DFT results

compound & functional & remark & standard deviation over sites of the energy difference ΔE (hydroxyl adjacent to two trapped electrons minus hydride) at charge -1 [eV] \\
\hline
hydrogen interstitial (H_i) in a-In-Sn-Zn-O with In:Sn:Zn = 4:1:1 & HISS & a learned potential made the glass; not checked against measurements; some of its traps are shallow in r2SCAN, and may ionise in a larger cell & 0.60 \\